Simulation summary

With HSE06-D3(BJ), we obtain for the band of the O-H stretch of hydrogen-bonded OH bonded to Si (the lower in wavenumber of 2 such; one mode per cell) on amorphous SiO2 with 4.1 OH/nm² (supercell cross-section 1.5 nm²) (remark: such values missed their lab check in r2SCAN+rVV10; one small patch, and a learned potential made the glass) a harmonic wavenumber of 3505 cm-1.
Calculations on C on Si's site next to interstitial H in 4H-SiC in P63mc (4H polytype, charge +1, Cs symmetry, local vibrational mode: the 3rd highest of 6) with r2SCAN (remark: may lie within the host's longitudinal optical band) yield a harmonic wavenumber of 998 cm-1, a harmonic wavenumber (96-site cell, one k-point) of 996 cm-1, a harmonic wavenumber (D in place of the defect's H) of 991 cm-1 and a harmonic wavenumber (¹³C in place of ¹²C at the defect's C) of 983 cm-1.
With r2SCAN+rVV10, we obtain for the band of the antisymmetric deformation of SiH3 bonded to Si (2 modes per cell) at the reacting site after the step Si2H6(g) → Si2H5* + H* (at neighbouring atoms of two dimers in one row (bare Si and bare Ge)) on silicon (001) (clean, 2x1 reconstruction) (supercell cross-section 2.4 nm²) (remark: the product may have lower forms) a harmonic wavenumber (intensity-weighted mean) of 932 cm-1 and a harmonic wavenumber with D in place of H of 671 cm-1.
Calculations on the Be–H complex (Be_Ga–H_i) in wurtzite GaN (charge 0, C3v symmetry, local vibrational mode: the 3rd highest of 5, in a phonon gap) with PBEsol at r2SCAN's lattice (remark: its lab check passed, but had no case like this) yield a harmonic wavenumber of 509 cm-1.
With PBEsol, we obtain for the band of the rock of CH3 bonded to Si (mixed with the bend of OH bonded to two Al; the 2nd highest in wavenumber of 3 such; 2 modes per cell) at the reacting site after the step O-H* + SiMe3Cl → O-SiMe3* + HCl on hydroxylated α-Al2O3(0001), with 15.3 bridging OH per nm² (1.4 nm² cell) (remark: such values missed their lab check in r2SCAN+rVV10; the product may have lower forms) a harmonic wavenumber (intensity-weighted mean) of 737 cm-1.
Calculations on the band of the torsion of OH bonded to Al (mixed with the torsion of OH2 bonded to Al; one mode per cell) on AlN(0001) with 0.75 ML OH and 0.25 ML H2O on the top-layer Al atoms (supercell cross-section 1.0 nm²) with rev-vdW-DF2 (remark: the slab has an unscreened polarization field) yield a harmonic wavenumber of 642 cm-1.
Calculations on the B–C complex (B_Si–C_N) in beta-Si3N4 in P6_3/m (charge +2, C1 symmetry, local vibrational mode: the 3rd highest of 3) with r2SCAN (remark: may lie within the host's longitudinal optical band) yield a harmonic wavenumber of 1139 cm-1 and a harmonic wavenumber (¹⁰B in place of ¹¹B at the defect's B) of 1154 cm-1.
Calculations on the H interstitial (H_i) in zinc blende Si0.5Ge0.5 in F-43m (an ordered alloy, charge -1, C3v symmetry, local vibrational mode: the 3rd highest of 3, mostly of atoms other than the defect's H, 2-fold degenerate) with r2SCAN yield a harmonic wavenumber of 428 cm-1 and a harmonic wavenumber (64-site cell, one k-point) of 425 cm-1.
Calculations on the band of the Ge-H stretch of GeH bonded to three Ge (4 modes per cell) on (OH + H)/Ge(100)-(2×1) with one pair on every dimer and all pairs oriented alike along the row (supercell cross-section 1.3 nm²) with PBEsol yield a harmonic wavenumber (intensity-weighted mean) of 2009 cm-1.